Calculated properties

Mo5Ru in C2/m, no. 12 | r²SCAN | mean distance from the Ru site to its 12 nearest neighbours: 2.744 Å
Mo3Ru in P2_1/m, no. 11 | r²SCAN | mean distance from the Ru site to its 12 nearest neighbours: 2.748 Å
Pt6Mn5Ru in C2/m | PBEsol (remark: not the ground state) | mean distance from the Ru site to its 12 nearest neighbours: 2.712 Å
RuCo2Pt4Ni in P2/m | PBEsol | mean distance from the Ru site to its 12 nearest neighbours: 2.667 Å
Ni3Ru7 in C2/m, no. 12 | PBEsol | mean distance from the Ru site to its 12 nearest neighbours: 2.608 Å
Al5Ru3 in C2/m, no. 12 | r²SCAN | mean distance from the Ru site to its 12 nearest neighbours: 2.744 Å
NiRu3W2 in Cm, no. 8 | r²SCAN | mean distance from the Ru site to its 12 nearest neighbours: 2.699 Å
FeCo3Ru4Ni6 in Pm | r²SCAN | mean distance from the Ru site to its 12 nearest neighbours: 2.579 Å
Fe3Ru5 in P2/m | PBEsol | mean distance from the Ru site to its 12 nearest neighbours: 2.598 Å
Co4Ni3Ru in P2/m, no. 10 | PBEsol | mean distance from the Ru site to its 12 nearest neighbours: 2.506 Å
Ag2Co2Ru3 in Cm, no. 8 | PBEsol | mean distance from the Ru site to its 12 nearest neighbours: 2.684 Å